Ba2CoOsO6 (space group Fm-3m) by TM → DOS near E_F (about ±0.2 eV) 0.784 states/eV per atom, DOS spin polarization near E_F 28.99 %, largest single-site spin moment (m_max) 2.607 Bohr magnetons
PbZn₃SSe₃ (space group No. 25) by MN12-SX → calculated E_g^dir 2.112 eV
SrOsF₆ (space group No. 148) by HISS → V/N 13.3 Å³/atom
In₃AsSb₂ (space group No. 164), P-3m1 order with 17% unlike pairs by PBEsol+D3(BJ) (remark: doubtful: it includes the strain energy of another functional's geometry) → energy relative to the P3̄m1 ordering with 33% unlike pairs 0.489 meV atom⁻¹
CoAl₄Ni₂Cu (space group No. 99) by PBEsol+SOC → net magnetization 0.06 μB/atom
ScPd₆In₂ (space group No. 189) by r2SCAN-L → formation energy from the elements -0.57 eV atom⁻¹
CuMn3Ag2 (space group Pm) by PET-OMat-S (machine-learned potential) (remark: doubtful) → lowest zone-center optical phonon frequency (negative if imaginary) 85.98 1/cm
HfO₂ (hafnium oxide) (space group No. 60), +0.75% uniaxial strain along [001] by DFT (PBEsol) → m_e* 0.96 m₀
W₃MoS₇Se, two-dimensional crystal by r2SCAN meta-GGA → unit cell dimension a 3.198 angstrom, unit-cell edge length b 11.08 angstrom, mean NN distance 2.416 angstrom, z_max − z_min of the atomic positions 3.320 angstrom
K₂ZrTaO₆ (space group No. 225) by TM → DOS near E_F (about ±0.2 eV) 0.520 states/eV per atom
3R-AgScO₂ by r2SCAN+D3(BJ) → m_e* 0.60 m₀
hexagonal cesium nickel fluoride, spins alternating (0001) planes by HSE06 hybrid DFT → net magnetization 0.00 μB/atom [experiment: CsNiF3 (phase not stated): saturation moment per atom 0.12 μB (4.2 K, not the form ordering near 2.7 K)]